First-principles data

ZrMn4Cu in F-43m by PBEsol => density of states within about 0.4 eV of the Fermi level 1.259 states/eV per atom, shear modulus (Hill average) 79.56 GPa, Young's modulus (Hill average) 213.3 GPa, elastic constant C11 322.1 GPa, elastic constant C12 173.7 GPa, elastic constant C44 83.35 GPa
HfSc2Mn3Ge3 in Amm2 by PBEsol => density of states within about 0.4 eV of the Fermi level 0.662 states/eV per atom, spin polarisation near the Fermi level -22.09 %, shear modulus (Hill average) 82.42 GPa, Young's modulus (Hill average) 204.5 GPa, highest zone-centre vibration of the computed cell 309.0 cm⁻¹, largest spin moment on one atom 2.258 μB
Ta3P5 in Cmcm, +1.5% equibiaxial strain in (010) by LDA => density of states within about 0.4 eV of the Fermi level 0.530 states/eV per atom
NiTaO4 in I-4m2 by N12 => density of states within about 0.4 eV of the Fermi level 0.290 states/eV per atom
Y3ScHf4Ag4 in Cm by AM05 => density of states within about 0.4 eV of the Fermi level 0.870 states/eV per atom
AuAgIn4 in P4/mmm by r²SCAN => density of states within about 0.4 eV of the Fermi level 0.322 states/eV per atom
ordered Ba3Al0.5Ga0.5O5 in I-42m by AM05 => density of states within about 0.4 eV of the Fermi level 0.907 states/eV per atom
TaN in Cmcm by HSE12 => density of states within about 0.4 eV of the Fermi level 0.175 states/eV per atom
HfTiSnPtSe8 in P2/m by r²SCAN => density of states within about 0.4 eV of the Fermi level 0.249 states/eV per atom
Co2RhNi3Mg6 in Immm by PBEsol => density of states within about 0.4 eV of the Fermi level 0.915 states/eV per atom, shear modulus (Hill average) 57.12 GPa, Young's modulus (Hill average) 145.3 GPa, Poisson's ratio (Hill average) 0.272, longitudinal speed of sound in a polycrystal 5.753 km/s, transverse speed of sound in a polycrystal 3.222 km/s
AgSO4 in P-1, -1.5% biaxial strain in the (010) plane by r²SCAN => density of states within about 0.4 eV of the Fermi level 0.318 states/eV per atom, energy relative to the unstrained cell 0.814 meV/atom, mean in-plane stress, positive in tension -0.646 GPa
CuNiBi2In8 in I4/mmm by r²SCAN => density of states within about 0.4 eV of the Fermi level 0.425 states/eV per atom, highest zone-centre vibration of the computed cell 170.8 cm⁻¹, energy of mixing from NiBiIn4 and CuBiIn4 in the P4/mmm structure -0.577 meV/atom
CsCl-type ScAl by LDA => density of states within about 0.4 eV of the Fermi level 0.486 states/eV per atom
CaZn in P4/mmm, at the lattice parameters of EuZn by PBEsol+SOC => density of states within about 0.4 eV of the Fermi level 0.679 states/eV per atom
MoFe3Si2 in P4/mmm by MS-B86bl => density of states within about 0.4 eV of the Fermi level 0.484 states/eV per atom
In2Al5As6Bi in R3m by LDA => density of states within about 0.4 eV of the Fermi level 0.120 states/eV per atom
Sr2LaFe3O9 in P-3m1 by LDA+U => density of states within about 0.4 eV of the Fermi level 0.124 states/eV per atom, spin polarisation near the Fermi level 82.91 %, largest spin moment on one atom 3.885 μB; vs expt.: Sr2LaFe3O9 (phase not stated): ordered moment = 2.8 μB (for Fe, Fe5+ site, charge-ordered state, approximate, neutron diffraction)
ordered Al1.5Ga0.5NAs in Amm2 by vdW-DF-cx => density of states within about 0.4 eV of the Fermi level 0.174 states/eV per atom
Ti2AlN in C2/m by r²SCAN => density of states within about 0.4 eV of the Fermi level 0.480 states/eV per atom, highest zone-centre vibration of the computed cell 621.2 cm⁻¹
Sc2C in Fd-3m by r²SCAN => density of states within about 0.4 eV of the Fermi level 0.641 states/eV per atom, shear modulus (Hill average) 56.65 GPa, Young's modulus (Hill average) 140.2 GPa, elastic constant C11 139.2 GPa, elastic constant C12 63.97 GPa, elastic constant C44 74.53 GPa
SnGe6C in Pm by LDA => density of states within about 0.4 eV of the Fermi level 0.161 states/eV per atom
C14 Be2Mo in P63/mmc by r2SCAN+D3(BJ)-ATM => density of states within about 0.4 eV of the Fermi level 0.273 states/eV per atom
NbZr3Ti2N6 in P-3m1 by PBEsol => density of states within about 0.4 eV of the Fermi level 0.384 states/eV per atom, shear modulus (Hill average) 169.2 GPa, Young's modulus (Hill average) 423.4 GPa, elastic constant C11 491.3 GPa, elastic constant C12 149.2 GPa, elastic constant C13 201.9 GPa
Ba2Zn2Al in C2/m by PBEsol => density of states within about 0.4 eV of the Fermi level 0.669 states/eV per atom